At the r2SCAN+rVV10 level, a 4-atom Ru cluster on bare monoclinic WO3(001) (unreacted with the surface) (remark: this method missed its lab check; the flat form isn't level) shows a ΔE(upright or heaped − flat-lying) of 1.03 eV.
According to HSE06, Si on Ga's site with added H near the interface of Al2O3 on cation-terminated In0.5Ga0.5As(001) (3.7 Å into the In0.5Ga0.5As from interface 1, the upper cation-terminated (001) face of In0.5Ga0.5As against Al2O3) (remark: one site in one model; the passivant doesn't stay bonded at the defect; includes a wider rearrangement of the stack; not checked against measurements) has a passivation reaction energy relative to H2 molecules, with the Fermi level at In0.5Ga0.5As midgap (negative if exothermic) of 0.63 eV.
At the r2SCAN+rVV10 level, a neutral B atom on In's site in clean InN(10-10) (1.61 nm² cell) shows a mean B–host bond length with B in the top atomic layer of 1.52 angstrom, a mean B–host bond length with B one atomic layer below the topmost layer of 1.65 angstrom, a d_mean of the B–host bonds, B in the 3rd atomic layer of 1.67 angstrom, a d̄_B-host, fourth atomic layer of 1.67 angstrom and a mean B-host bond distance (B in the 6th atomic layer) of 1.68 angstrom.
According to RPBE on r2SCAN geometries, the recoil ejection of SiHCl2 from the surface of (110)-oriented Si slab with one Si-H bond per top atom, to which 2.4 HCl per nm² is then added (kick along the outward normal to the group SiHCl2 as a whole, which has 1 Si-Si bond to the surface and whose Si lies 1.19 Å below the highest atom, 1.25 nm² cell at 0 K) (remark: the same calculation in r2SCAN missed its lab check on differences between elements' cohesive energies) has a ΔE for removal of neutral SiHCl2 to infinity (all atoms frozen) of 2.69 eV.
According to ωB97M-V/SMD//B3LYP-D4, the aqueous cleavage of the Si-H bond of SiH-H on an edge of a ten-atom cage cut from silicon and capped with H, as on a (100) face (a cluster model of silicon) by HF2⁻ (3 further explicit waters, etchant at 1 mol/L, associative path) (remark: this method missed its lab check) has a ΔG‡(25 °C, largest rise from reactants or any earlier minimum) of 82.5 kJ mol⁻¹, a decadic logarithm of the Eyring–Polanyi rate per bond in s⁻¹ at 25 °C with etchant at 1 mol dm⁻³ of -1.7 and a log10 of the bimolecular Eyring rate constant per bond (L mol⁻¹ s⁻¹, 25 °C, dilute limit) of -1.7.
At the PBEsol ΔSCF on r2SCAN geometries level, a defect pair of an Ag dopant on a Zn site and a Si dopant on a Zn site (Ag(Zn)–Si(Zn)) in wurtzite zinc monoxide (charge +1, atom: O with 1 Si at 1.66 Å and 3 Zn at 2.13 to 2.17 Å, 1.7 Å from the defect) (remark: such values missed their lab check) shows an O 1s core-level binding energy shift from the defect-free crystal of 1.56 eV.
At the r2SCAN+rVV10 level, a surface Ta atom (bonded to 5 N, and to Cl of the adsorbate; 0.7 Å below the adsorbate-free surface's top heavy atom) beside reacted MoOCl4 (split into Cl4Mo (on N and Ta) and O (on Ta)) on distorted cubic TaN(100) without adsorbates (coverage 0.65 per nm²) (remark: the thin slab distorts; the surface is metastable, as it has a lower form; other products may be lower) shows a distance from Ta to its nearest bonded N neighbour of 2.13 angstrom, a largest bond length d(Ta–N) of 2.30 angstrom and a Ta(surface)-Cl(adsorbate) bond distance of 2.45 angstrom.
At the PBEsol level, the band of the Hf-Cl stretch of Cl bonded to Hf (one mode per cell) at the reacting site after the step Zn-O-H* + HfCl4 → Zn-O-HfCl3* + HCl (earlier: ZnMe2 binds at O-H and loses Me as CH4, then H2O replaces the grafted group's Me with OH, releasing CH4) on Q³ α-cristobalite SiO2(101) surface (4.9 SiOH nm⁻²) (1.6 nm² cell) (remark: not checked against measurements; the product may have lower forms; less sure, as it couples to atoms that were held; rough, from few k-points) shows an absolute IR intensity A per cell (E ∥ surface, both directions summed) of 130 km/mol.
At the HSE06 level, a Ge dangling bond with mixed back-bonding (two Si, one Ge) near SiO2-covered relaxed Si0.25Ge0.75(001) (1.4 Å into the Si0.25Ge0.75 from interface 1, total charge 0, reaction: Ge• + NH3 → Ge-NH2 + H) (remark: one path at one site in one model; the bonds that change differ from those named; the released atom ends up bonded, not free; an end point may not be fully relaxed; the path dips below its start; not checked against measurements) shows an IS energy referenced to the separated reactants, neutral dangling bond and gas-phase NH3 of 0.38 eV.
According to HISS, an O vacancy near the interface of orthorhombic HfO2(100) on amorphous SiO2 (4.6 Å into the amorphous SiO2 from interface 2, at a site bonded to 2 Si, Fermi level at the VBM of orthorhombic HfO2, against O2 molecules) (remark: one site in one model; not converged with the cell's size; not checked against measurements) has a formation energy for a defect charge of +2 of 0.11 eV.
According to r²SCAN, hafnium diboride (HfB2) (P6/mmm) (AlB2-type structure, in shear on (10-10) along [-12-10], other stresses relaxed) (remark: this method missed its lab check) has a theoretical shear strength at the first true-stress peak of 41.6 GPa and a normalized ideal shear strength τ_max/G of 0.149.
At the r²SCAN level, the Mn-O pair (Mn on Mo's site and interstitial O) in molybdenum (Mo) (Im-3m) (108-site supercell) (remark: not checked against measurements; the functionals find different magnetic states; this functional magnetizes the host in some of these cells, perhaps spuriously; only an order of magnitude, with no vibrational entropy) shows a log₁₀ Keq for the pairing reaction X + Y ⇌ XY at 100 °C (dilute limit, concentrations normalized per host atom) of 12.0 and a log₁₀ Keq for the pairing reaction X + Y ⇌ XY at 400 °C (dilute limit, concentrations normalized per host atom) of 6.8.
According to r²SCAN, a defect pair of a C dopant on a N site and a N monovacancy (C(N)–V(N)) in beta-trisilicon tetranitride (on the N site with 3 Si neighbours at a mean 1.74 Å and the N site with 3 Si neighbours at a mean 1.74 Å, net spin 0 μB at charge -2 and 1 μB at charge -3) (remark: the pair isn't bound at some charges; such values missed their lab check) has a PL band width W(0 K) for hole capture by the -3 state of 0.59 eV.
According to r2SCAN+rVV10, the band of the symmetric W-F stretch of F bonded to W (one mode per cell) at the reacting site after the step WF5* → WF4* + F* (earlier: WF6 dissociates at its bond to F) on bare Ru(0001) (1.0 nm² cell) (remark: not checked against measurements; the product may have lower forms) has an absolute IR intensity A per cell (E-field perpendicular to the surface) of 60 km/mol.
At the B3LYP-D4/C-PCM level, the intermediate in the aqueous cleavage of the Si-Ge bond of SiH2-Ge on an edge of a ten-atom cage cut from silicon and capped with H, as on a (100) face, with Si elsewhere (a cluster model of SiGe) by water (3 further explicit waters, in pure water, direct path with no adduct; at this point: with the bond broken and a new group on the center) shows an interatomic distance r(Si-Ge) for the bond to the departing group of 4.294 angstrom, a Si-O bond length (entering group) of 1.675 angstrom and an angle subtended at the central atom by the added group and the leaving group of 41 °.
At the optB88-vdW//rev-vdW-DF2 level, Co(EtCp)2 adsorbed on Si-terminated CoSi2(111) precovered with 2.0 (EtCp) per nm² (1.49 nm² cell) (remark: the same calculation in rev-vdW-DF2 missed its lab check on clean surfaces; the search may have missed a lower arrangement of the layer) shows a ΔE_ads (negative for stable adsorption) of -1.25 eV.